Task: estimate the mBEEF result for a neutral tin self-interstitial in S3SeSnZr (Pmn21) (vs. pure elements, 24 atoms/cell) (remark: doubtful: it includes the strain energy of another functional's geometry).
Answer: formation energy 0.33 eV

Q: What does PET-OMat-S (machine-learned potential) give for a neutral cadmium-site vacancy in CdS4Yb2 (I41/amd) (vs. pure elements, 28 atoms/cell)?
A: The formation energy is 3.58 eV.

Q: What does DFT-r2SCAN give for a neutral antimony self-interstitial in AlAs2Ga5Sb4 (Pm) (vs. pure elements, 24 atoms/cell)?
A: The formation energy is 3.48 eV.

Q: What does DFT-PBEsol give for a neutral sulfur-site vacancy (site 2 of 5) in ordered Hf0.5Zr0.5S1.25Se0.75 (P3m1) (vs. pure elements, 36 atoms/cell) (remark: doubtful: it includes the strain energy of another functional's geometry)?
A: The formation energy is 3.83 eV.